Crystal & Space group & Theory & Computed band gap [eV] \\
\hline
HfCo$_{6}$Ga$_{5}$ & No. 65 & DFT-PBEsol & 0.00 \\